Simulation summary

[PBEsol] Hf5TiCN5 [Pm], neutral C-on-N antisite (site 4 of 5), 24-atom cell, from the pure elements: E_form = 1.5 eV
[r2SCAN] LaRhSi₃ [I4mm], neutral Rh monovacancy (V(Rh)), 25-atom supercell, referenced to the pure elements: E_form = 3.7 eV